First-principles data

formula  system  functional  remark  O 1s core-level shift (CLS) from the mean O binding energy in the pristine film [eV]
reduced-density amorphous InGaZnO4 (ρ = 5.53 g cm⁻³)  O atom (neighbours Zn at 2.00 Å (which has 4 O), Zn at 2.15 Å (3 O), In at 2.15 Å (5 O), In at 2.25 Å (5 O); 2.05 Å from the defect) at an O vacancy holding one H (charge -1; as H on metal; the missing O was bonded to 2 In and 1 Zn; nearest metals In at 2.0 Å, In at 2.1 Å, Zn at 2.7 Å, Zn at 3.5 Å and In at 3.6 Å)  LAK ΔSCF on r²SCAN geometries  not checked against measurements; a learned potential made the glass; it may ionize in a larger cell; metals trap two of the electrons, and in HSE06 such forms are almost never as stable as charge +1; without the cell's charged background, about 0.2 eV higher per unit of positive charge  -1.02